First-principles data

When the (101) face of tetragonal GaPt5Ti [#123] (top layer Pt, then Pt and TiGa and, on the other side, top layer Pt, then Pt and Pt) is calculated with DFT (r2SCAN), the average surface energy is 2.21 J/m2 and the half the trace of the mean surface stress tensor (tensile positive) is 1.8 N/m.
We ran hybrid DFT (HSE06) on the (110) face of cubic TaScPb2O6 (top layer a half-occupied layer of O, then Pb2ScTaO2, from the bulk band edges) and found that its E_vac − E_CBM is 2.88 eV.